First-principles data

We ran MS-PBEl on Ag₂Cu₂TiS₄ (#121) (remark: doubtful: it includes the strain energy of another functional's geometry) and found that its ΔEf is -0.5 eV atom⁻¹.

When MgCd₂Zn₂Te₅ (#119) is calculated with vdW-DF3-opt2, the ΔEf is -0.5 eV atom⁻¹.

When ScRhPt₂ (#123) is calculated with PBEsol, the ΔEf is -0.9 eV atom⁻¹.

We ran r2SCAN on Zr₃TiO₈ (#215) and found that its ΔEf is -3.6 eV atom⁻¹.

When SrPtAs (#109) is calculated with OFR2 (remark: doubtful: it includes the strain energy of another functional's geometry), the ΔEf is -1.1 eV atom⁻¹.

When B₄PAsSb₂ (#121) is calculated with SevenNet-l3i5 (machine-learned potential), the ΔEf is 0.1 eV atom⁻¹.

As measured, Rb2PbCl6 (Fm-3m) has a formation enthalpy of -1293 kJ/mol (single crystal, 298 K). We ran r2SCAN on Rb2PbCl6 (Fm-3m) and found that its ΔEf is -1.6 eV atom⁻¹.

When KBaGaO₃ (#12) is calculated with SevenNet-0 (machine-learned potential), the ΔEf is -2.0 eV atom⁻¹.

We ran MS1 on TaZr₃CN₃ (#25) and found that its ΔEf is -1.4 eV atom⁻¹.

We ran r2SCAN+rVV10 on Ge₄Si (#12) (remark: doubtful: it includes the strain energy of another functional's geometry) and found that its ΔEf is 0.0 eV atom⁻¹.

When Hg₃SeTe₂ (#44) is calculated with PET-OMAD-S+D3(BJ) (machine-learned potential), the ΔEf is -0.1 eV atom⁻¹.

We ran r2SCAN on SrAlSi (P4/nmm) and found that its ΔEf is -0.3 eV atom⁻¹.

We ran SCAN+rVV10 on Ba₂Zn₂Al (#71) (remark: doubtful: it includes the strain energy of another functional's geometry) and found that its ΔEf is -0.2 eV atom⁻¹.

When Rb₂Li₂SnO₄ (#12) is calculated with optB88-vdW, the ΔEf is -1.9 eV atom⁻¹.

We ran r2SCAN on LuAlWO6 (P312) and found that its ΔEf is -3.1 eV atom⁻¹.

When LiZn₂InO₄ (#121) is calculated with PBEsol, the ΔEf is -1.6 eV atom⁻¹.